Within ωB97M-V//ωB97X-D3(BJ), the gas-phase dissociative ionization e⁻ + MnEt(CO)5 → MnEt(CO)4⁺ + CO + 2 e⁻ (remark: not checked against measurements; far from the other functionals; the double hybrid and the other functionals disagree) is found to have a 0 K thermochemical limit for the reaction of 8.31 eV.
the gas-phase dissociative ionization e⁻ + SnH2(NMe2) → SnH2 + NMe2⁺ (rearranged) + 2 e⁻ was studied in r2SCAN-D4//ωB97X-D3(BJ) (remark: not checked against measurements), where its 0 K thermochemical limit for the reaction equals 7.62 eV.
the gas-phase ion-pair formation e⁻ + MoF5(hmds) → MoF5⁻ + hmds⁺ (rearranged) + e⁻ (hmds: bis(trimethylsilyl)amido) was studied in r2SCAN-D4//ωB97X-D3(BJ) (remark: not checked against measurements), where its 0 K thermochemical limit for the reaction equals 5.56 eV.
Within ωB97M-V//ωB97X-D3(BJ), the gas-phase dissociative electron attachment e⁻ + SiMe3(hfac) → SiMe3 + hfac⁻ (hfac: hexafluoroacetylacetonato) (remark: not checked against measurements) is found to have a 0 K thermochemical limit for the reaction of 0.71 eV.
the gas-phase dissociative ionization e⁻ + V(tBu)Cl3 → V(tBu)Cl2 + Cl⁺ + 2 e⁻ was studied in r2SCAN-D4//ωB97X-D3(BJ) (remark: not checked against measurements), where its 0 K thermochemical limit for the reaction equals 16.80 eV.
the gas-phase ion-pair formation e⁻ + Ti(NMe2)3(OSiH3) → Ti(NMe2)2(OSiH3)⁻ + NMe2⁺ (rearranged) + e⁻ was studied in B2GP-PLYP-D3(BJ)//ωB97X-D3(BJ) (remark: not checked against measurements; a ground state's spin is unsure), where its 0 K thermochemical limit for the reaction equals 9.16 eV.
the fragmentation of gaseous Fe(CO)<sub>3</sub>(PF<sub>3</sub>) into Fe(CO)<sub>3</sub> and PF<sub>3</sub>⁻ upon electron capture was studied in r2SCAN-D4//ωB97X-D3(BJ) (remark: not checked against measurements; a ground state's spin is unsure), where its 0 K thermochemical limit for the reaction equals 1.71 eV.
Within CCSD(T)//ωB97X-D3(BJ), the gas-phase ion-pair formation e⁻ + HfCl3(NMe2) → HfCl3⁻ + NMe2⁺ (rearranged) + e⁻ (remark: not checked against measurements) is found to have a 0 K thermochemical limit for the reaction of 8.56 eV.
Within CCSD(T)//ωB97X-D3(BJ), the gas-phase dissociative ionization e⁻ + PMe2(tBu) → PMe2⁺ + tBu + 2 e⁻ (remark: not checked against measurements) is found to have a 0 K thermochemical limit for the reaction of 10.82 eV.
Within B2GP-PLYP-D3(BJ)//ωB97X-D3(BJ), the gas-phase dissociative electron attachment e⁻ + Zr(vinyl)(NMe2)3 → Zr(vinyl)(NMe2)2 + NMe2⁻ (remark: not checked against measurements) is found to have a 0 K thermochemical limit for the reaction of 3.44 eV.
Within CCSD(T)//ωB97X-D3(BJ), the gas-phase dissociative electron attachment e⁻ + La(NMe2)2(OH) → La(NMe2)2 + OH⁻ (remark: not checked against measurements) is found to have a 0 K thermochemical limit for the reaction of 3.37 eV.
Within ωB97M-V//ωB97X-D3(BJ), the gas-phase dissociative electron attachment e⁻ + Co(acac)(C4H6) → Co(C4H6) + acac⁻ (acac: acetylacetonato, ligand: butadiene) (remark: not checked against measurements; spin-contaminated; a ground state's spin is unsure) is found to have a 0 K thermochemical limit for the reaction of 1.73 eV.
the gas-phase ion-pair formation e⁻ + SbMe2(tBu) → SbMe(tBu)⁺ + CH3⁻ + e⁻ was studied in PBE0-D3(BJ)//ωB97X-D3(BJ) (remark: not checked against measurements), where its 0 K thermochemical limit for the reaction equals 9.68 eV.
Within B2GP-PLYP-D3(BJ)//ωB97X-D3(BJ), the gas-phase ion-pair formation e⁻ + PtHMe(cod) → PtH(cod)⁺ + CH3⁻ + e⁻ (cod: 1,5-cyclooctadiene) (remark: not checked against measurements) is found to have a 0 K thermochemical limit for the reaction of 9.20 eV.
the gas-phase ion-pair formation e⁻ + PCl2(OtBu) → PCl2⁻ + OtBu⁺ (rearranged) + e⁻ was studied in CCSD(T)//ωB97X-D3(BJ) (remark: not checked against measurements), where its 0 K thermochemical limit for the reaction equals 8.05 eV.
the gas-phase dissociative electron attachment e⁻ + Al(OH)(Me-amd)2 → Al(OH)(Me-amd) + Me-amd⁻ (Me-amd: N,N'-dimethylacetamidinato) was studied in ωB97M-V//ωB97X-D3(BJ) (remark: not checked against measurements), where its 0 K thermochemical limit for the reaction equals 3.18 eV.